tetragonal Ti₅WCo₄(110) surface in P4/mmm, film 8.5 angstroms in thickness by SevenNet-l3i5 (machine-learned potential) → γ_surf 1.68 J/m^2